First-principles data

r²SCAN+rVV10 run on amorphous zirconium lanthanum oxide (La/(Zr+La) = 0.22) (remark: a learned potential made the glass) finished: high-frequency dielectric constant = 4.60, total static dielectric constant = 26.1
r²SCAN+rVV10 run on a-HfZrLaOx (Hf:Zr:La = 39:36:25) (remark: a learned potential made the glass) finished: high-frequency dielectric constant = 4.48, total static dielectric constant = 23.9
r²SCAN+rVV10 run on a-Ge–Te–S (40 at.% Ge, 37 at.% Te and 23 at.% S) (remark: a learned potential made the glass) finished: high-frequency dielectric constant = 12.8, total static dielectric constant = 23.2
r²SCAN+rVV10 run on amorphous Si55K30Na15 oxide (remark: a learned potential made the glass) finished: high-frequency dielectric constant = 2.22, total static dielectric constant = 6.49
r²SCAN+rVV10 run on a-SiZrLaOx (Si:Zr:La = 38:36:26) (remark: a learned potential made the glass) finished: high-frequency dielectric constant = 3.59, total static dielectric constant = 14.8
r²SCAN+rVV10 run on amorphous Ge40S34Se26 (remark: a learned potential made the glass) finished: high-frequency dielectric constant = 6.73, total static dielectric constant = 12.0
r²SCAN+rVV10 run on amorphous Sn64Zn36 oxide (remark: a learned potential made the glass) finished: high-frequency dielectric constant = 4.29, total static dielectric constant = 15.0
r²SCAN+rVV10 run on a-Si-Y-Al-O-N (cation ratio Si:Y:Al = 63:25:12, N/(N+O) = 0.23) (remark: a learned potential made the glass) finished: high-frequency dielectric constant = 3.13, total static dielectric constant = 9.16